When a surface Mo atom (bonded to 10 Mo, and to C and Al of the adsorbate; 0.1 Å above the adsorbate-free surface's top heavy atom) beside intact adsorbed AlHMe2 on Mo(110) (clean surface) (coverage 0.89 per nm²) is calculated with RPBE ΔSCF on r2SCAN+rVV10 geometries (remark: its lab check passed, but had no case like this; partly dissociated, with a bond stretched by over 18%; at best metastable, as a reacted form is lower), the core-level Mo 3d5/2 binding energy (from the Fermi level, calibrated to one measured line) is 227.64 eV and the core-level Mo 3d5/2 binding-energy shift (relative to the substrate's own line) is -0.25 eV.